MoSi2N4 monolayer/Bi(01-12) interface / r²SCAN+rVV10 / unrelaxed W_sep 0.294 J m⁻² / vertical distance between the monolayer and the surface 3.70 Å / work function Φ of the contact 4.18 eV / change in E_vac after adding the 2D layer -0.290 eV